Computed values

NaCuNiF6 [R3]
functional: r2SCAN+U
density: 4.01 g/cm³
energy above competing phases: 19 meV/atom

FeVMoO7 [Cc]
functional: PBE
density: 1.80 g/cm³
energy above competing phases: 75 meV/atom
cohesive energy: 5.71 eV/atom